First-principles data

- gas-phase reaction Sc(nPr)3 → ScH(nPr)2 + propene: PBE0-D3(BJ) (remark: not checked against measurements) ΔrH(298 K) 116.9 kJ/mol, ΔS_rxn at 298 K and 1 bar 170 J/(mol K)
- amorphous indium gallium oxide with an atomic In:Ga ratio of 1:5, O atom (bonded to 3 Ga at 1.85 to 1.98 Å) (the higher in coupling of 2 such), defect-free quenched configuration #1: r2SCAN with semicore states (remark: such values missed their lab check; a learned potential made the glass) ¹⁷O C_Q 5.88 MHz
- amorphous Si3N4 with 4.3 NH2 and 4.3 NH per nm², reaction NH2* + AcOH → OAc* + NH3 (AcOH = acetic acid), 1.16 nm² cell, gas at 10 Pa: transition-state theory on optB88-vdW//r2SCAN+rVV10 (remark: r2SCAN+rVV10 missed its lab check on sticking probabilities; an unconfirmed saddle; its edge-sharing tetrahedra may be unusually reactive; one patch of a glass that a learned potential made; the slab has a lower form; with estimated vibrations) Ea(from adsorbed state, 250 °C) in the Arrhenius rate law 0.82 eV, log10 of the rate constant from the adsorbed state in s⁻¹ at 250 °C 5.4, log10 of the rate constant of the reverse reaction in s⁻¹ at 250 °C 4.5, log10 of the reaction probability at 250 °C -3.4
- free pair of neutral lithium and beryllium atoms, pair energy minus the sum of the isolated-atom energies, lowest state found: scalar-relativistic PBE0 (remark: not checked against measurements) interaction energy at a separation of 1.2 Å 5.599 eV, interaction energy at a separation of 1.3 Å 4.227 eV, interaction energy at a separation of 1.4 Å 3.110 eV, interaction energy at a separation of 1.5 Å 2.222 eV, interaction energy at a separation of 1.6 Å 1.534 eV, interaction energy at a separation of 1.8 Å 0.646 eV